Q: What does PET-OMat-S (machine-learned potential) give for barium aluminum tantalate in Fm-3m?
A: The V/N is 13.1 Å3/atom.

Task: estimate the r2SCAN meta-GGA result for MgHgZnSSe2 in Cc.
Answer: V/N 24.8 Å3/atom